Simulation summary

At the r2SCAN-D4//ωB97X-D3(BJ) level, the gas-phase electron-impact dissociative ionization AgO + e⁻ → Ag⁺ + O + 2e⁻ (remark: not checked against measurements) shows a reaction threshold energy from thermochemistry at 0 K of 9.98 eV.